Relaxed structures from a DFT study of Ge on In's site at the perfect screw dislocation in InP (F-43m)

They can include metastable forms and reference structures, such as a clean host or a free molecule. Learned potentials proposed many of the starting structures, and made any amorphous part.

The defect in the dipole's cell (GeIn287P288, charge +1), relaxed in r2SCAN:
576
Lattice="22.1075 -20.4519 2.0873 21.4886 20.4519 -2.0897 0 0 16.707" pbc="T T T"
In 31.322 10.638 -1.016
P 14.397 9.723 -0.795
P 28.901 9.831 -0.781
In 14.39 7.165 -0.702
P 26.49 6.436 -0.593
P 21.648 9.807 -0.566
In 16.805 10.589 -0.637
In 24.056 10.68 -0.607
P 16.805 13.147 -0.606
In 26.463 14.107 -0.633
P 19.25 6.377 -0.54
In 21.655 7.251 -0.517
P 24.051 13.237 -0.537
In 19.21 14.021 -0.51
In 19.279 3.825 -0.378
P 19.189 16.576 -0.348
In 21.588 17.462 -0.324
In 17.102 0.406 -0.04
In 42.375 0.418 0.029
In 24.182 0.458 -0.046
P 21.496 20.007 -0.021
In 6.023 0.496 0.109
P 26.747 -3.803 0.414
In 14.7 -3.076 0.416
P 5.917 3.036 0.419
In 29.166 -2.966 0.519
In 37.425 3.748 0.453
P 35.015 2.817 0.628
P 12.349 -4.05 0.742
In 8.326 3.848 0.682
In 12.286 -6.567 0.823
P 8.329 6.416 0.786
P 31.629 -7.218 0.859
In 32.555 7.217 0.928
P 10.748 9.779 1.02
P 32.551 9.776 1.035
In 10.746 7.211 1.134
P 9.839 -7.256 1.189
In 34.027 -6.377 1.231
P 33.99 -3.775 1.323
P 30.126 6.452 1.282
In 13.171 10.59 1.251
In 27.693 10.697 1.333
P 13.231 2.889 1.382
In 30.112 3.919 1.395
P 15.615 6.339 1.423
P 27.698 13.259 1.419
P 11.152 -0.615 1.524
In 18.024 7.203 1.532
In 25.275 7.287 1.5
P 18.019 9.761 1.468
P 25.278 9.842 1.47
In 20.426 10.633 1.524
In 15.584 13.998 1.466
P 4.945 -3.786 1.647
In 36.434 -3.038 1.632
In 7.343 -2.878 1.567
P 27.722 3.033 1.642
In 15.627 3.78 1.586
P 22.872 6.408 1.578
P 20.418 13.189 1.578
In 22.824 14.064 1.571
P 20.494 2.966 1.741
In 22.889 3.854 1.735
P 22.792 16.616 1.747
P 36.247 -0.492 1.984
In 13.46 0.381 2.007
In 27.736 0.495 2.021
P 18.206 -0.467 2.116
P 25.375 -0.41 2.085
In 20.596 0.422 2.068
In 38.693 0.383 2.094
In 2.386 0.455 2.085
P 7.238 -0.357 2.175
P 20.807 -17.486 2.408
In 23.21 -16.599 2.416
P 23.109 -3.832 2.396
In 18.283 -3.017 2.39
P 15.885 -3.897 2.53
In 25.508 -2.949 2.455
P 38.649 2.92 2.51
In 4.719 3.877 2.525
P 23.181 -14.044 2.568
In 18.329 -13.261 2.61
In 25.589 -13.176 2.648
In 20.735 -9.824 2.618
P 20.729 -7.265 2.563
In 23.135 -6.388 2.573
P 15.915 -14.143 2.714
P 18.325 -10.702 2.671
P 25.587 -10.614 2.675
P 28 -7.179 2.724
In 15.893 -6.452 2.669
P 30.45 -3.767 2.707
In 11.039 -3.021 2.7
In 27.994 -9.742 2.817
P 9.553 3.124 2.842
In 33.767 3.71 2.831
In 13.485 -9.864 2.89
P 13.489 -7.31 2.926
In 30.421 -6.348 2.909
P 33.757 6.285 2.957
In 9.486 0.588 3.091
Ge 31.261 0.535 3.168
In 31.33 10.665 3.159
P 35.283 -7.301 3.297
In 8.628 -6.334 3.321
P 11.983 6.348 3.273
P 31.333 2.909 3.427
In 11.988 3.775 3.395
In 28.903 7.286 3.398
P 14.38 9.766 3.385
P 28.91 9.842 3.398
P 8.665 -3.761 3.519
In 32.809 -2.998 3.486
In 14.392 7.201 3.478
In 16.797 10.606 3.541
In 26.46 14.096 3.537
P 19.241 6.358 3.638
P 26.492 6.443 3.584
P 21.645 9.796 3.61
In 24.053 10.67 3.571
P 16.789 13.166 3.571
P 24.05 13.226 3.638
P 37.681 -3.897 3.692
P 16.852 2.919 3.722
In 26.499 3.894 3.722
In 21.646 7.239 3.659
In 19.199 14.032 3.67
In 3.705 -2.951 3.781
In 40.082 -3.02 3.835
P 24.11 3.005 3.838
In 19.259 3.801 3.802
P 19.167 16.588 3.835
In 21.57 17.472 3.86
P 39.994 -0.472 4.115
P 29.163 -0.28 4.056
In 16.897 0.382 4.14
P 3.535 -0.417 4.166
P 21.818 -0.443 4.166
In 35.211 0.402 4.207
In 42.388 0.42 4.166
In 24.191 0.461 4.152
P 21.46 20.018 4.166
P 14.459 -0.489 4.253
In 5.908 0.455 4.251
P 24.426 -17.451 4.484
In 19.574 -16.649 4.518
P 19.5 -3.876 4.486
In 21.897 -2.989 4.465
In 19.517 -6.431 4.648
P 26.771 -3.75 4.587
In 14.634 -3.034 4.591
P 32.839 -0.545 4.641
P 5.944 3.018 4.598
In 37.428 3.78 4.648
P 19.552 -14.091 4.681
P 26.802 -14.019 4.741
In 21.962 -13.208 4.661
P 21.959 -10.648 4.708
In 24.37 -9.77 4.749
P 17.113 -7.312 4.741
P 24.372 -7.205 4.678
In 29.178 -2.855 4.673
In 14.693 -13.311 4.84
In 17.111 -9.869 4.773
In 26.783 -6.324 4.779
In 29.21 -13.169 4.928
P 14.704 -10.753 4.931
P 29.209 -10.611 4.921
P 12.195 -3.781 4.89
P 35.022 2.897 4.86
In 8.326 3.964 4.903
P 31.635 -7.244 5.039
In 12.231 -6.374 4.991
P 8.316 6.498 4.976
In 32.541 7.202 5.092
In 31.63 -9.808 5.155
P 10.751 9.795 5.2
P 32.546 9.766 5.199
In 10.754 7.23 5.309
P 9.834 -7.221 5.368
In 34.076 -6.533 5.386
P 30.135 6.372 5.433
P 34.128 -4.002 5.452
In 13.168 10.61 5.461
In 27.681 10.698 5.505
P 13.213 2.827 5.593
In 30.121 3.804 5.57
P 15.607 6.317 5.592
P 18.017 9.756 5.637
P 25.273 9.833 5.648
P 27.679 13.252 5.599
In 7.367 -2.924 5.718
In 18.016 7.195 5.706
In 25.271 7.278 5.68
In 20.426 10.631 5.697
P 20.423 13.19 5.747
In 15.579 13.996 5.66
In 22.831 14.069 5.743
P 4.954 -3.803 5.816
In 36.495 -3.071 5.8
P 27.704 3.041 5.822
In 15.613 3.75 5.772
P 22.867 6.407 5.755
P 20.495 2.965 5.914
In 22.891 3.855 5.908
P 22.806 16.624 5.912
In 9.462 0.551 6.044
In 27.852 0.516 6.148
P 18.2 -0.48 6.211
P 36.526 -0.529 6.157
P 25.452 -0.393 6.237
In 20.581 0.418 6.203
P 7.122 -0.417 6.302
In 38.874 0.397 6.26
In 2.369 0.455 6.298
In 13.356 0.344 6.439
In 18.268 -3.024 6.546
P 20.803 -17.489 6.577
In 23.205 -16.605 6.585
P 23.124 -3.824 6.58
In 25.524 -2.932 6.639
P 23.182 -14.049 6.74
P 20.736 -7.257 6.745
P 15.873 -3.912 6.66
P 38.68 2.924 6.678
In 4.714 3.876 6.675
In 18.335 -13.247 6.787
In 25.59 -13.175 6.824
P 25.583 -10.617 6.849
In 20.74 -9.816 6.797
In 15.889 -6.466 6.826
In 23.144 -6.381 6.751
P 15.924 -14.117 6.907
P 18.331 -10.69 6.855
P 27.99 -7.199 6.894
P 30.413 -3.788 6.854
P 32.905 -0.566 6.931
In 13.478 -9.872 7.022
In 27.995 -9.762 6.987
P 13.476 -7.315 7.019
P 9.543 2.986 6.971
In 30.403 -6.355 7.07
In 11.043 -3.13 7.132
In 33.736 3.797 7.05
P 33.768 6.357 7.142
In 31.321 10.639 7.332
In 32.833 -3.09 7.423
P 11.969 6.341 7.444
P 35.268 -7.279 7.542
In 8.607 -6.354 7.511
In 11.94 3.774 7.546
In 28.9 7.276 7.529
P 11.152 -0.614 7.614
P 31.345 2.996 7.644
In 14.39 7.17 7.649
P 14.396 9.728 7.551
P 28.901 9.83 7.556
P 8.615 -3.797 7.732
In 16.804 10.593 7.716
In 24.057 10.679 7.747
P 16.802 13.151 7.745
In 26.463 14.107 7.719
P 19.251 6.376 7.814
P 26.493 6.429 7.757
In 21.656 7.25 7.838
P 21.649 9.806 7.788
P 24.051 13.236 7.817
In 19.208 14.024 7.843
P 37.664 -3.9 7.911
In 3.721 -2.938 7.948
P 16.886 2.934 7.904
In 26.5 3.878 7.924
In 40.065 -3.022 8.031
P 24.104 3.002 8.013
In 19.28 3.824 7.976
P 19.186 16.578 8.004
In 21.586 17.462 8.029
In 35.132 0.365 8.129
P 3.622 -0.399 8.34
P 21.786 -0.434 8.327
P 28.931 -0.412 8.301
In 17.103 0.406 8.312
In 24.181 0.455 8.284
P 21.492 20.008 8.326
P 14.773 -0.534 8.403
P 39.978 -0.478 8.362
In 42.367 0.418 8.376
In 6.023 0.497 8.463
In 21.881 -2.981 8.633
In 31.262 0.564 8.567
P 24.417 -17.448 8.661
In 19.59 -16.634 8.695
P 19.48 -3.864 8.656
In 21.968 -13.21 8.835
In 19.509 -6.42 8.822
P 26.753 -3.801 8.769
In 14.7 -3.076 8.768
P 5.917 3.036 8.772
In 37.417 3.754 8.804
P 19.56 -14.083 8.855
P 26.805 -14.017 8.918
P 21.959 -10.653 8.883
In 24.367 -9.783 8.927
P 17.1 -7.29 8.919
P 24.361 -7.225 8.857
In 29.162 -2.925 8.871
In 14.699 -13.255 9.021
In 17.107 -9.849 8.952
In 26.769 -6.357 8.956
P 35.011 2.837 8.992
In 8.326 3.848 9.035
In 29.207 -13.146 9.137
P 14.689 -10.693 9.108
P 29.213 -10.589 9.109
P 12.35 -4.049 9.093
P 8.328 6.416 9.139
P 31.63 -7.211 9.212
In 12.286 -6.567 9.174
In 31.639 -9.784 9.335
In 32.554 7.239 9.281
P 10.748 9.779 9.372
P 32.553 9.796 9.388
P 9.839 -7.255 9.539
In 10.745 7.211 9.486
In 34.024 -6.355 9.577
P 30.116 6.503 9.618
In 13.17 10.591 9.598
P 33.985 -3.753 9.667
P 13.231 2.89 9.735
In 30.117 3.976 9.701
In 27.697 10.694 9.678
P 15.615 6.341 9.774
P 18.018 9.762 9.82
P 25.281 9.84 9.822
P 27.7 13.257 9.769
In 15.58 14.002 9.817
In 7.343 -2.878 9.92
P 11.153 -0.615 9.877
In 15.627 3.781 9.938
P 22.877 6.406 9.932
In 18.024 7.204 9.886
In 25.281 7.285 9.85
In 20.426 10.634 9.877
P 20.417 13.19 9.93
In 22.824 14.064 9.924
P 4.945 -3.786 10
In 36.43 -3.024 9.981
P 27.74 3.021 9.997
P 20.496 2.966 10.095
In 22.893 3.851 10.09
P 22.79 16.617 10.1
P 36.245 -0.478 10.314
In 27.701 0.462 10.345
P 25.336 -0.418 10.424
In 13.462 0.381 10.36
In 20.6 0.422 10.416
In 38.691 0.388 10.437
In 2.384 0.454 10.437
P 18.209 -0.465 10.468
P 7.238 -0.357 10.528
P 23.1 -3.838 10.747
In 18.285 -3.014 10.741
P 20.806 -17.487 10.758
In 23.209 -16.6 10.767
In 25.498 -2.955 10.803
P 23.18 -14.045 10.919
P 20.726 -7.267 10.915
In 23.131 -6.392 10.923
P 15.887 -3.892 10.882
P 38.653 2.925 10.856
In 4.718 3.875 10.878
In 18.332 -13.259 10.961
In 25.589 -13.177 11
P 18.327 -10.7 11.023
P 25.587 -10.616 11.027
In 20.736 -9.825 10.97
In 15.896 -6.447 11.021
P 15.92 -14.135 11.067
P 28.002 -7.181 11.078
P 30.459 -3.757 11.065
In 11.04 -3.021 11.053
In 13.489 -9.853 11.242
In 27.995 -9.743 11.17
P 9.553 3.124 11.195
In 33.788 3.783 11.186
P 13.491 -7.301 11.278
In 30.422 -6.336 11.261
P 33.786 6.346 11.309
In 9.486 0.587 11.445
In 31.279 0.597 11.514
In 31.333 10.674 11.514
P 35.281 -7.3 11.641
P 11.983 6.347 11.626
In 8.629 -6.334 11.672
In 11.988 3.774 11.748
In 28.901 7.305 11.747
P 14.379 9.766 11.735
P 31.354 3.129 11.758
In 14.391 7.2 11.829
P 28.91 9.858 11.753
P 8.666 -3.76 11.871
In 32.833 -3.024 11.867
P 26.497 6.443 11.936
In 16.796 10.607 11.892
In 24.056 10.669 11.923
P 16.788 13.167 11.921
In 26.463 14.091 11.89
P 37.678 -3.892 12.041
P 19.243 6.358 11.991
In 21.649 7.238 12.011
P 21.647 9.795 11.963
P 24.052 13.225 11.99
In 19.198 14.034 12.022
In 3.705 -2.953 12.135
P 16.854 2.921 12.076
In 26.513 3.89 12.063
In 40.08 -3.017 12.187
P 24.119 3.007 12.193
In 19.26 3.801 12.155
P 19.166 16.59 12.187
In 21.569 17.472 12.213
P 29.036 -0.358 12.422
P 39.997 -0.467 12.459
P 3.533 -0.418 12.518
P 21.811 -0.442 12.521
In 16.902 0.384 12.494
In 42.392 0.42 12.515
In 24.182 0.462 12.5
P 21.459 20.018 12.519
P 14.463 -0.486 12.607
In 35.269 0.386 12.565
In 5.906 0.454 12.604
P 24.424 -17.452 12.837
P 19.499 -3.873 12.839
In 21.895 -2.989 12.817
In 19.576 -16.648 12.869
P 26.737 -3.788 12.938
In 14.637 -3.032 12.944
P 19.553 -14.091 13.033
In 21.962 -13.212 13.014
P 24.357 -7.221 13.031
In 19.52 -6.426 13.001
In 29.131 -2.886 13.014
P 5.942 3.017 12.951
In 37.443 3.785 12.997
P 26.8 -14.021 13.094
P 21.954 -10.653 13.06
In 17.122 -9.856 13.126
In 24.364 -9.782 13.102
P 17.117 -7.301 13.094
In 26.765 -6.35 13.131
P 32.96 -0.612 13.062
In 14.717 -13.277 13.191
P 12.197 -3.776 13.244
P 35.042 2.892 13.189
In 29.209 -13.173 13.281
P 14.716 -10.726 13.284
P 29.206 -10.616 13.274
In 12.234 -6.369 13.345
In 8.325 3.962 13.257
P 8.314 6.496 13.33
P 31.634 -7.252 13.391
In 32.551 7.22 13.443
In 31.627 -9.813 13.507
P 10.75 9.79 13.553
P 32.55 9.781 13.557
P 9.835 -7.213 13.723
In 34.083 -6.571 13.748
In 10.753 7.226 13.662
P 34.146 -4.048 13.823
P 30.131 6.432 13.805
In 13.171 10.594 13.819
P 13.213 2.827 13.946
In 30.112 3.878 13.894
P 15.607 6.317 13.944
In 27.684 10.696 13.866
In 25.274 7.28 14.029
P 18.016 9.757 13.988
P 25.274 9.834 14.002
In 20.426 10.632 14.049
P 27.68 13.251 13.956
In 15.581 13.989 14.016
In 7.367 -2.926 14.071
In 15.612 3.751 14.124
P 22.87 6.407 14.109
In 18.016 7.195 14.058
P 20.422 13.191 14.099
In 22.831 14.068 14.095
P 4.955 -3.806 14.169
In 36.501 -3.082 14.159
P 27.717 3.046 14.175
P 20.497 2.966 14.268
In 22.893 3.855 14.26
P 22.806 16.624 14.265
In 9.461 0.549 14.397
P 36.575 -0.537 14.518
In 27.795 0.509 14.463
P 18.203 -0.478 14.568
P 25.416 -0.402 14.606
In 20.585 0.42 14.563
In 38.911 0.402 14.62
P 7.121 -0.419 14.655
In 2.368 0.454 14.651
In 13.357 0.344 14.792
P 20.804 -17.488 14.929
In 23.206 -16.606 14.938
P 23.114 -3.828 14.936
In 18.27 -3.022 14.901
P 15.875 -3.908 15.015
In 25.514 -2.944 14.988
P 38.688 2.926 15.031
In 4.714 3.875 15.029
P 23.181 -14.051 15.095
In 18.342 -13.244 15.141
P 20.733 -7.258 15.099
In 23.14 -6.385 15.105
In 25.589 -13.179 15.178
P 18.333 -10.687 15.209
P 25.58 -10.621 15.203
In 20.742 -9.816 15.151
P 27.984 -7.209 15.247
In 15.892 -6.462 15.181
P 30.404 -3.805 15.198
P 15.931 -14.112 15.258
In 27.993 -9.77 15.342
P 32.991 -0.642 15.316
P 9.542 2.985 15.325
In 13.484 -9.862 15.377
P 13.479 -7.306 15.374
In 30.399 -6.371 15.422
In 33.791 3.79 15.367
In 11.044 -3.13 15.487
P 33.771 6.349 15.489
In 32.832 -3.168 15.79
P 11.968 6.34 15.798
P 35.274 -7.299 15.906
In 8.608 -6.354 15.868
In 11.939 3.773 15.9
In 28.899 7.278 15.913
P 11.152 -0.614 15.968
P 31.36 3.06 15.986
P 8.615 -3.796 16.087
P 37.67 -3.907 16.27
In 3.722 -2.939 16.301
P 16.884 2.934 16.257
In 26.496 3.888 16.263
In 40.068 -3.024 16.387
P 24.105 3.003 16.369
In 35.2 0.349 16.493
In 31.143 0.604 16.569
P 39.989 -0.48 16.728
P 3.621 -0.4 16.694
P 21.788 -0.433 16.692
P 28.886 -0.442 16.66
P 14.772 -0.534 16.758
P 24.417 -17.449 17.016
P 19.481 -3.863 17.013
In 21.881 -2.98 16.991
In 19.597 -16.631 17.05
P 19.562 -14.081 17.211
In 21.97 -13.209 17.19
P 21.959 -10.652 17.238
P 24.358 -7.225 17.211
In 19.509 -6.42 17.178
P 26.804 -14.019 17.273
In 17.108 -9.849 17.306
In 24.367 -9.783 17.281
P 17.101 -7.29 17.274
In 26.766 -6.362 17.307
In 14.703 -13.257 17.371
In 29.206 -13.148 17.492
P 14.69 -10.695 17.462
P 29.212 -10.592 17.465
In 31.639 -9.791 17.689
